DFT results

Task: estimate the r2SCAN result for the (100) surface of Sr3Ta4O12 (Im-3m).
Answer: E_surf 1.2 J/m^2

Q: What does r2SCAN give for Sr2Bi2O5 (Pnma)?
A: The compression modulus is 50 GPa.

Task: estimate the r²SCAN, against HSE06's band edges result for interstitial Fe (Fe_i) in tetragonal BeCN2 (I-4m2, #119).
Answer: defect donor level below the conduction band edge 3.08 eV, acceptor ionization energy ΔEA from the valence band edge 3.33 eV and energy separation between the deepest defect level and the nearest band edge 1.93 eV

When Ta5Si3 (I4/mcm) is measured, the formation enthalpy is -76 kcal/mol (298 K).
Task: estimate the r2SCAN result for tetragonal pentatantalum trisilicide.
Answer: formation energy -0.6 eV/atom